{"compound": "La2AsSb(110) slab", "space_group": "P4/mmm", "system": "15.7 Å film", "method": "PET-OMat-S (machine-learned potential)", "surface energy σ [J/m²]": 0.47}
{"compound": "Hg4BeSe5", "space_group": "I-4", "method": "PET-OMat-S (machine-learned potential)", "Hill shear modulus [GPa]": 18.33, "VRH Young's modulus [GPa]": 48.59, "c11 [GPa]": 65.74, "c12 [GPa]": 33.04, "c13 [GPa]": 39.51, "c33 [GPa]": 62.38}
{"compound": "ilmenite NiTiO3", "space_group": "R-3", "system": "Ge substituting for Ni, 1 in 8", "method": "r²SCAN+rVV10", "remark": "not the ground state", "substitutional energy [eV]": 1.32}
{"compound": "ZrHf3N3(11-20) slab", "space_group": "R3m", "system": "8.0 Å film", "method": "SevenNet-0 (machine-learned potential)", "surface energy σ [J/m²]": 1.61}